{"formula": "AlCV2", "sg": "P6_3/mmc, no. 194", "case": "oxygen interstitial (O_i), P_O2 = 1 bar, solid solution only, compounds not considered", "xc": "RPBE on rescaled r2SCAN geometries", "remark": "not checked against measurements; beyond the dilute limit, so only a formal value", "common logarithm of the equilibrium O-to-host atom ratio in solid solution at 100 °C": 29.7, "common logarithm of the equilibrium O-to-host atom ratio in solid solution at 400 °C": 14.0, "common logarithm of the equilibrium O-to-host atom ratio in solid solution at 800 °C": 6.8}
{"formula": "RuTi", "sg": "Pm-3m", "case": "interstitial O, under 1 bar each of H2O and H2, if no compound forms", "xc": "RPBE on rescaled r2SCAN geometries", "remark": "not checked against measurements", "common logarithm of the equilibrium O-to-host atom ratio in solid solution at 100 °C": -17.9, "common logarithm of the equilibrium O-to-host atom ratio in solid solution at 400 °C": -10.7, "common logarithm of the equilibrium O-to-host atom ratio in solid solution at 800 °C": -7.2}